First-principles data

Within HSE03, a two-dimensional crystal of O1 Tl2 in R-3m, #166 (3 layers) is found to have a theoretical lowest direct band-gap energy E_dir of 1.126 eV.